Computed values

Compound & Case & Method & Remark & Intrinsic-atomic-orbital (IAO) charge of C (ground state) [e] \\
\hline
SiO2/4H-SiC(11-20) stack & C atom (bonded to 1 H at 1.10 Å and 3 Si at 1.85 to 1.86 Å; bonded to the added H; 0.7 Å into the 4H-SiC from the interface) at a Si vacancy with added 2 H (charge -1; spin moment 1 μB; 2.1 Å into the 4H-SiC from the interface) in a stack & HSE06 & one small model of the interface & -1.10 \\